Q: What does ωB97M-V/C-PCM//B3LYP-D4 give for the aqueous oxidation of the Ge-Si bond of Ge(SiH3)2(OH)-SiH3 (a cluster model of SiGe) by peracetic acid (3 further explicit waters, etchant at 1 mol/L, multistep oxidation) (remark: this method missed its lab check; the vibrations don't confirm a saddle)?
A: The Gibbs free energy of the first transition state (Si-O bond formation) relative to the separated reactants at 25 °C is 79.9 kJ/mol.

Q: What does transition-state theory on RPBE with r²SCAN+rVV10's prefactor give for a cerium adatom on silver (111) (remark: the same calculation in r2SCAN+rVV10 missed its lab check on barriers; only a scale, as the barrier is under 3 kT)?
A: The jump rate per path along the easiest diffusion direction at 25 °C is 6e+11 s⁻¹, the jump rate per path along the easiest diffusion direction at 100 °C is 6.5e+11 s⁻¹, the jump rate per path along the easiest diffusion direction at 250 °C is 7.1e+11 s⁻¹ and the jump rate per path along the easiest diffusion direction at 400 °C is 7.5e+11 s⁻¹.

Q: What does rev-vdW-DF2//r²SCAN+rVV10 give for the reaction N-H* + HfCp(NMe2)3 → N-Hf(C5H5)(NMe2)2* + HNMe2 (HfCp(NMe2)3 = (cyclopentadienyl)tris(dimethylamido)hafnium) at a full inhibitor layer of pivalic acid (bound by tBuCOOH + NH2* → C5H9O2* + NH3; 3.4 per nm²) on amorphous Si3N4 with 4.3×10¹⁴ cm⁻² NH2 and 4.3×10¹⁴ cm⁻² NH (1.16 nm² supercell) (remark: not checked against measurements; from a constrained structure, not a true saddle; its edge-sharing tetrahedra may be unusually reactive; one patch of a glass that a learned potential made; the slab has a lower form)?
A: The ETS relative to the separated reactants is 9.89 eV, the energy barrier with respect to the adsorbed state is 10.56 eV and the inhibitor-induced shift in transition-state energy (inhibited minus uninhibited surface, each at its best site) is 10.19 eV.

Q: What does LAK on r²SCAN geometries give for an H atom (neighbours Ga at 1.71 Å (which has 3 O), In at 2.06 Å (5 O); nearest O at 2.65 and 2.79 Å) at an O vacancy holding one H (charge +1; as H on metal; the missing O was bonded to 2 In, 1 Ga and 1 Zn; nearest metals Ga at 2.0 Å, In at 2.0 Å, In at 2.5 Å, Zn at 2.8 Å and Zn at 3.5 Å) in low-density a-InGaZnO4 model with ρ = 4.75 g·cm⁻³ (remark: such values missed their lab check, which had only other elements; a learned potential made the glass)?
A: The C_Q (e²qQ/h) of ²H is 0.043 MHz and the quadrupole asymmetry parameter η is 0.66.

Task: estimate the B2GP-PLYP-D3(BJ)//ωB97X-D3(BJ) result for gaseous IrCl(CO) (name: carbonylchloroiridium) (remark: not checked against measurements).
Answer: vertical ionization energy 9.78 eV, IP_ad 9.23 eV, EA_v 3.29 eV, adiabatic electron affinity 3.46 eV and first VDE of the corresponding monoanion 3.55 eV

Task: estimate the transition-state theory on r²SCAN+rVV10 result for the reaction O-H* + MoCl5 → O-MoCl4* + HCl at a full inhibitor layer of butyl(dimethylamino)dimethylsilane (bound by SiMe2(nBu)(NMe2) + H* → SiC6H15* + C2H7N; 2.7 per nm²) on a-Al2O3 slab with 7.2 surface OH per nm² (A = 1.11 nm², P = 10 Pa) (remark: not checked against measurements; a higher saddle may lie on the way; from a constrained structure, not a true saddle; one patch of a glass that a learned potential made; the slab has a lower form; with estimated vibrations).
Answer: common logarithm of the net per-site reaction rate in s⁻¹ at 250 °C, competition from other reactions ignored -26.1, common logarithm of the net per-site reaction rate in s⁻¹ at 400 °C, competition from other reactions ignored -20.8 and common logarithm of the net per-site reaction rate in s⁻¹ at 550 °C, competition from other reactions ignored -17.4

Q: What does B2GP-PLYP-D3(BJ)//ωB97X-D3(BJ) give for the gas-phase DEA reaction SnF(OH)3 + e⁻ → Sn(OH)3⁻ + F (remark: not checked against measurements)?
A: The Eth (thermochemical, 0 K) is 1.75 eV.

Task: estimate the r2SCAN meta-GGA result for a trivalent germanium center (three Ge-Ge back bonds) plus added fluorine near the (001) Ge/HfO2 boundary (distance from interface 1 0.4 Å, within Ge, upper (001) face adjoining HfO2) (remark: one site in one model; shallow levels aren't counted; a lower structure may be missing).
Answer: most stable charge state over the full Ge bandgap 0.00 e